{"compound": "rhombohedral F6 Ge1 Pd1", "space_group": "#148", "system": "at a temperature of 600 K", "method": "r2SCAN meta-GGA", "a-axis phonon thermal conductivity κ_ph [W m-1 K-1]": 3.2, "LTC along the b-axis [W m-1 K-1]": 3.2, "κ_lat (c axis) [W m-1 K-1]": 4.1}